First-principles data

When C1 Mo1 W1 (P3m1) is calculated with GGA-PBEsol (remark: without LO-TO splitting), the highest optical phonon frequency at Γ is 637 cm⁻¹.
We ran PBE+D3(BJ) on a sheet of Mo1 Nb1 S4 (Cm) (2 layers) and found that its mean NN distance is 2.417 angstrom, its thickness t measured between outermost atomic centres is 9.030 angstrom and its average interlayer spacing is 5.886 angstrom.
We ran DFT-LDA on Li2 Nb1 O6 Ta1 (R3) and found that its hole conductivity effective mass (directional harmonic mean) is 1.725 m_0.
When C2 Ge1 Si5 Sn2 (Imm2) is calculated with GGA-PBE (remark: doubtful: it includes the strain energy of another functional's geometry), the ΔHf is 0.50 eV atom⁻¹.
We ran PBE+D3(BJ) on C1 Li1 (010) (Immm) (16.9 Å film) and found that its computed energy gap is 2.70 eV.
When N2 Nb1 Ti1 (P4/mmm) is calculated with PET-OMAD-S (machine-learned potential), the mean atomic volume is 10.0 A^3/atom.
When Bi2 Ca1 O6 (Pmn21) is calculated with AM05, the effective mass of electrons is 1.01 m_0.
In experiments on K3Sb (cubic, Fm-3m), the electron affinity is 0.9 eV (p-type). When the (110) surface of cubic K3Sb (Fm-3m) (8.7 Å film) is calculated with optB88-vdW, the EA is 1.96 eV.
We ran HSE on a neutral N vacancy in wurtzite GaN (P63mc) (under +2% of biaxial strain in the (0001) plane, 36-atom cell) (remark: doubtful) and found that its total spin moment ms of the cell is 0.250 μ_B and its highest spin magnetic moment among all atomic sites is 0.010 μ_B.
When a neutral Mg-on-I antisite in CdI2-type MgI2 (P-3m1) (27-atom cell) is calculated with r2SCANh (remark: doubtful), the total spin moment ms of the cell is 1 μ_B.
We ran r²SCAN on Co6 Ge3 Ni2 Si1 (Pm) and found that its average bond length from Ge to its 10 closest atoms is 2.454 angstrom and its average bond length from Si to its 10 closest atoms is 2.424 angstrom.
When the (001) surface of HfTiO4 (P21) (5.0 Å film) is calculated with MS2, the EA is 1.85 eV.
We ran GGA-PBE on MgZnTe2 (P3m1) and found that its a is 4.470 angstrom, its c-axis length is 14.77 angstrom, its density ρ is 4.481 g/cm³, its mean NN distance is 2.725 angstrom and its shortest interatomic distance is 2.684 angstrom.
Measurements on Mo (bcc, Im-3m) find a mean surface energy of 2.2 J/m². When bcc molybdenum (110) (6.6 Å film) is calculated with MEAM (force field), the γ_surf is 2.84 J m⁻².
We ran GGA-PBE on N5 Ta1 Ti2 V1 Zr1 (Imm2) and found that its mean atomic volume is 10.3 A^3/atom.
We ran r²SCAN on Ge1 Si2 Sn1 (11-20) (P3m1) (4.1 Å film, hydrogen-capped) (remark: doubtful: it includes the strain energy of another functional's geometry) and found that its surface formation energy with respect to the bulk and H2 molecules is 0.206 J m⁻².
When P substituting for O (next to 2 Ru and 1 W) in WRuO4 (Cmmm) (12.5% P) is calculated with r²SCAN, the a is 7.295 angstrom, the unit-cell edge length b is 6.865 angstrom, the c-axis length is 2.887 angstrom, the doped-site bond distance d_avg, averaged over the 3 nearest neighbours is 2.243 angstrom and the change in cell volume per atom is 10.27 %.
When In1 Tl1 (110) (Imma) (8.4 Å film) is calculated with GGA-PBE, the mean NN distance is 3.313 angstrom, the distance between the top and bottom atomic planes of the slab is 6.058 angstrom and the shortest interatomic distance is 3.231 angstrom.
When a sheet of Sb2S3 (antimony sulfide) (C2/m) (1 layer) is calculated with SevenNet-0+D3(BJ) (machine-learned potential), the ΔHf is -0.30 eV atom⁻¹.
When a (100) slab of LuNi2B2C (lutetium nickel borocarbide) (I4/mmm) (5.1 Å film) is calculated with GGA-PBEsol, the work function is 4.32 eV.
When a neutral vacant Ge site (VGe) in Ge1 Hf1 Te4 (Cmc21) (36-atom cell) is calculated with GGA-PBE (remark: doubtful: the moment doesn't fit the electron count, so bands are partly filled on this k-mesh), the total spin moment ms of the cell is 0.822 μ_B and the highest spin magnetic moment among all atomic sites is 0.354 μ_B.
When undoped SrTiO3 (perovskite, Pm-3m) is measured, the band gap is 3.1 eV (indirect). When O-site N (NO) (site 2 of 2) in SrTiO3 (STO) (P4/mmm) (under +1% of biaxial strain in the (001) plane, 16.7% N) is calculated with GGA-PBEsol, the computed largest gap near EF is 0.711 eV and the computed E_LUMO − E_HOMO is 0.000 eV.
When O8 Sc1 Ta2 V1 (Imm2) is calculated with MACE-MPA-0 (machine-learned potential), the G_VRH is 89.59 GPa, the E_VRH is 233.8 GPa, the largest normal-mode wavenumber at the simulation cell's Brillouin-zone center is 801.9 cm⁻¹, the formation energy referenced to the I41md phases of VTaO4 and ScTaO4 is -1.112 meV per atom, the Voigt-Reuss-Hill Poisson ratio ν_VRH is 0.305 and the longitudinal sound speed in the polycrystalline material is 6.842 km/s.
When a neutral vacant O site (VO) (3-fold site) in a sheet of H4 Mg1 O4 Zn1 (20-atom cell, from the pure elements) is calculated with MACE-MPA-0 (machine-learned potential), the E_form is 4.27 eV.